Ni4GaSb3 (Pmm2)
functional: r2SCAN
net magnetization: 0.0 Bohr magnetons per atom

BeSi4O9 (Ccc2)
functional: PBE0
net magnetization: 0.0 Bohr magnetons per atom